First-principles data

Ca₂AuNi₂ (Immm), in the unit cell of Ca₂RhNi₂; DFT (PBEsol); calculated E_gap: 0.00 eV
TaVGa2 (Amm2); DFT (PBEsol); calculated E_gap: 0.00 eV
TlCdAsCl₆ (P312); DFT-LDA; calculated E_gap: 2.62 eV
Hf₂VPd₂ (I4/mmm); PBEsol+DMFT; calculated E_gap: 0.00 eV
Cs2K2BeAs2 (R-3m); RS-DDH; calculated E_gap: 1.80 eV
BiGaO₃ (R3c); DFT (PBEsol); calculated E_gap: 3.03 eV
CdHgBe₅S₇ (R3m); HSEsol; calculated E_gap: 2.19 eV
PtCuAsS2 (Cmc21); hybrid DFT (HSE06) (remark: doubtful); calculated E_gap: 0.57 eV
RbLiMg₃O₄ (Cm); hybrid DFT (HSE06); calculated E_gap: 5.15 eV
NaSe (sodium diselenide) (R3m); M06-2X; calculated E_gap: 3.70 eV
YInGe₂O₇ (C2), (001)-plane biaxial strain: +2%, cell clamped out of plane; vdW-DF-C09; calculated E_gap: 2.58 eV
MgHgS2 (Pmc21); AM05; calculated E_gap: 1.27 eV
BeHgMnSe3 (Imm2), on the lattice of BeHgCdSe3; hybrid DFT (HSE06); calculated E_gap: 1.23 eV
AsScSeTe₂ (R3̄m); optPBE-vdW; calculated E_gap: 0.37 eV
HfZr₄TiN₆ (P4mm); DFT (PBEsol); calculated E_gap: 0.00 eV
layered hexagonal MgMoN₂; PBE0-1/3; calculated E_gap: 2.35 eV
Ti₂Si₃C₅ (Imm2); MVS; calculated E_gap: 1.30 eV
Hf₁₀PbSi (C2/m), in the unit cell of Ti₁₀PbSi; hybrid DFT (HSE06); calculated E_gap: 0.00 eV
SrPbNb2O8 (C2/m); DFT (PBEsol); calculated E_gap: 2.49 eV
TaV₂SiC₄ (P3m1), biaxially strained by -1% in the (101̄0) plane; DFT (PBEsol); calculated E_gap: 0.00 eV
roquesite (copper indium sulfide), (001)-plane biaxial strain: +3%, cell clamped out of plane; GW (G0W0 from HSE06); calculated E_gap: 0.90 eV; vs experiment: unstrained CuInS2 (chalcopyrite, I-42d): band gap = 1.5 eV
FrLuTe₂ (P6₃/mmc); r2SCANh; calculated E_gap: 2.19 eV
In2Al3Sb4As (R3m); hybrid DFT (HSE06); calculated E_gap: 0.56 eV
RbMgSb (P4/nmm), at 1 gigapascals; hybrid DFT (HSE06); calculated E_gap: 1.67 eV
AgScPbO4 (I-4), on the lattice of AgScGeO4; hybrid DFT (HSE06); calculated E_gap: 1.84 eV
Ti₂HgI₂Br₂ (C2/m); hybrid DFT (HSE06) (remark: doubtful: it relaxed to a cell whose proportions differ from the given one's by over 8%); calculated E_gap: 0.50 eV
Sc₂ZnIn (P4/mmm), shear strain of +6.75% between the [100] and [001] directions; hybrid DFT (HSE06); calculated E_gap: 0.00 eV
Lu₂Sc₄Bi₃Te₃ (C2/m); hybrid DFT (HSE06); calculated E_gap: 0.00 eV
Mg3Hf2ZrIr3Al3 (Imm2); PBE0; calculated E_gap: 2.16 eV
BaCdS₂ (R3̄m); hybrid DFT (HSE06); calculated E_gap: 3.18 eV
HfN2O6F2 (P-3m1); HSE06+D3; calculated E_gap: 4.97 eV
MgZnPb₂As₄ (I4̄), in the unit cell of MgZnSn₂As₄; hybrid DFT (HSE06); calculated E_gap: 0.28 eV